wurtzite zinc oxide (P6₃mc, no. 186), cadmium dopant on a zinc site (Cd_Zn), charge state 0, 1×10²⁰ defects per cm³ by PBEsol (partly with r2SCAN force constants) + T-matrix and Boltzmann transport (remark: the same calculation in r2SCAN missed its lab check; the longest shear waves are probably too slow) → average phonon-defect scattering rate at 0.5 THz due to force-constant changes only 0.018 ns⁻¹, average phonon-defect scattering rate at 1 THz due to force-constant changes only 0.25 ns⁻¹
monoclinic zirconia, magnesium dopant on a zirconium site (Mg_Zr), defect charge -2, concentration 1e20 cm⁻³, carrier-phonon scattering not included by HSE06 (partly with r2SCAN force constants) + T-matrix and Boltzmann transport (remark: the same calculation in r2SCAN missed its lab check on dopants that give free carriers; the defect's scattering is probably a little low; the host's anharmonic force constants fit less well than usual) → average phonon-defect scattering rate at 1.5 THz due to force-constant changes only 4.4 ns⁻¹, average phonon-defect scattering rate at 2 THz due to force-constant changes only 21 ns⁻¹, average phonon-defect scattering rate at 3 THz due to force-constant changes only 120 ns⁻¹, average phonon-defect scattering rate at 4 THz due to force-constant changes only 120 ns⁻¹, average phonon-defect scattering rate at 6 THz due to force-constant changes only 110 ns⁻¹, average phonon-defect scattering rate at 8 THz due to force-constant changes only 130 ns⁻¹
beta-Ga2O3 (C2/m), interstitial Fe, charge +1, 3 unpaired electrons, no free-carrier scattering, 1e20 defects/cm³ by PBEsol (partly with r2SCAN force constants) + T-matrix and Boltzmann transport (remark: the same calculation in r2SCAN missed its lab check on dopants that give free carriers; the defect's scattering is probably a little low; leaves out scattering by the defect's spin or reorientation; rough, as an atom is too loosely held to be harmonic) → average phonon-defect scattering rate at 1.5 THz due to force-constant changes only 7.4 ns⁻¹, average phonon-defect scattering rate at 2 THz due to force-constant changes only 97 ns⁻¹, average phonon-defect scattering rate at 3 THz due to force-constant changes only 83 ns⁻¹, average phonon-defect scattering rate at 4 THz due to force-constant changes only 88 ns⁻¹, average phonon-defect scattering rate at 6 THz due to force-constant changes only 100 ns⁻¹
silicon-I, substitutional magnesium (Mg_Si), defect charge -2, concentration 1e20 cm⁻³, carrier-phonon scattering not included by r2SCAN + T-matrix and Boltzmann transport (remark: this method missed its lab check on dopants that give free carriers) → average phonon-defect scattering rate at 1 THz due to force-constant changes only 0.18 ns⁻¹, average phonon-defect scattering rate at 1.5 THz due to force-constant changes only 0.97 ns⁻¹, average phonon-defect scattering rate at 2 THz due to force-constant changes only 3.7 ns⁻¹, average phonon-defect scattering rate at 3 THz due to force-constant changes only 200 ns⁻¹, average phonon-defect scattering rate at 4 THz due to force-constant changes only 190 ns⁻¹, average phonon-defect scattering rate at 6 THz due to force-constant changes only 110 ns⁻¹
3C-silicon carbide, tantalum dopant on a carbon site (Ta_C), charge state +3, off-site Ta (interstitial–vacancy-like), free-carrier scattering neglected, defect concentration 1×10²⁰ cm⁻³ by r2SCAN + T-matrix and Boltzmann transport (remark: this method missed its lab check on dopants that give free carriers; the defect's scattering is probably a little low) → average phonon-defect scattering rate at 2 THz due to force-constant changes only 0.65 ns⁻¹, average phonon-defect scattering rate at 3 THz due to force-constant changes only 4.1 ns⁻¹, average phonon-defect scattering rate at 4 THz due to force-constant changes only 19 ns⁻¹, average phonon-defect scattering rate at 6 THz due to force-constant changes only 320 ns⁻¹, average phonon-defect scattering rate at 8 THz due to force-constant changes only 210 ns⁻¹, average phonon-defect scattering rate at 12 THz due to force-constant changes only 220 ns⁻¹
wurtzite aluminum nitride, titanium dopant on an aluminum site (Ti_Al), defect charge +1, concentration 1e20 cm⁻³, carrier-phonon scattering not included by r2SCAN + T-matrix and Boltzmann transport (remark: this method missed its lab check on dopants that give free carriers; the defect's scattering is probably a little low) → average phonon-defect scattering rate at 2 THz due to force-constant changes only 0.14 ns⁻¹, average phonon-defect scattering rate at 3 THz due to force-constant changes only 0.71 ns⁻¹, average phonon-defect scattering rate at 4 THz due to force-constant changes only 2.1 ns⁻¹, average phonon-defect scattering rate at 6 THz due to force-constant changes only 11 ns⁻¹, average phonon-defect scattering rate at 8 THz due to force-constant changes only 27 ns⁻¹, average phonon-defect scattering rate at 12 THz due to force-constant changes only 18 ns⁻¹
cubic indium phosphide (F4̄3m, no. 216), titanium dopant on an indium site (Ti_In), defect charge +1, concentration 1e20 cm⁻³, carrier-phonon scattering not included by PBEsol (partly with r2SCAN force constants) + T-matrix and Boltzmann transport (remark: the same calculation in r2SCAN missed its lab check on dopants that give free carriers; the defect's scattering is probably a little low) → average phonon-defect scattering rate at 0.5 THz due to force-constant changes only 0.082 ns⁻¹, average phonon-defect scattering rate at 1 THz due to force-constant changes only 2.5 ns⁻¹, average phonon-defect scattering rate at 1.5 THz due to force-constant changes only 24 ns⁻¹, average phonon-defect scattering rate at 2 THz due to force-constant changes only 51 ns⁻¹, average phonon-defect scattering rate at 3 THz due to force-constant changes only 4.5 ns⁻¹
zinc-blende GaAs (F-43m), Cl on As's site, neutral, Cl relaxed off the site, 1e20 defects/cm³ by HSE06 (partly with r2SCAN force constants) + T-matrix and Boltzmann transport (remark: the same calculation in r2SCAN missed its lab check; rough, as an atom is too loosely held to be harmonic) → average phonon-defect scattering rate at 0.5 THz due to force-constant changes only 1.7 ns⁻¹, average phonon-defect scattering rate at 1 THz due to force-constant changes only 260 ns⁻¹, average phonon-defect scattering rate at 1.5 THz due to force-constant changes only 140 ns⁻¹, average phonon-defect scattering rate at 2 THz due to force-constant changes only 75 ns⁻¹, average phonon-defect scattering rate at 3 THz due to force-constant changes only 81 ns⁻¹, average phonon-defect scattering rate at 4 THz due to force-constant changes only 230 ns⁻¹